PET-MAD-S 1.6 (machine-learned potential) run on ordered Sr0.5Ca0.5RuGe (space group P4mm, no. 99), neutral V_Ca center, 24-atom host supercell, chemical potentials taken from the elemental phases finished: E_form = 2.16 eV
HSE06 hybrid DFT run on P1 S2 Se1 Zn1, neutral Se_S center in a sheet, 30-atom host supercell, chemical potentials taken from the elemental phases (remark: doubtful: it includes the strain energy of another functional's geometry) finished: E_form = 0.20 eV
DFT-LDA run on ordered Ga0.2Al0.8P0.2As0.8 (space group Cm, no. 8) (remark: doubtful: it includes the strain energy of another functional's geometry) finished: heat of formation = -0.45 eV/atom
optPBE-vdW run on Ge3 O4, (010) film, approximately 12 Å thick, with S on the outermost O sites finished: E_vac − E_VBM = 5.03 eV
HISS run on (10-11)-oriented Pd2 Pt3 Zn4 surface (space group P-3m1, no. 164), 10.1 Å thick (remark: doubtful: it includes the strain energy of another functional's geometry) finished: E_surf = 1.57 J/m²
SG4 run on Cu4 Pd5 W1 (space group P4/mmm, no. 123) finished: DOS within ~0.2 eV of EF = 0.647 states/eV per atom
GGA-PBEsol run on (0 0 1)-oriented Mn6 Mo1 Ti5 surface (space group Immm, no. 71), 6.2 Å thick finished: DOS within ~0.2 eV of EF = 1.167 states/eV per atom, spin polarization near the Fermi level = -37.82 %, maximum local spin moment = 1.829 μ_B
r2SCAN0 run on FeTeSe (space group P2/m), neutral He interstitial, 24-atom cell finished: calculated width of the largest electronic gap close to EF = 1.115 eV, calculated HOMO-LUMO gap = 1.115 eV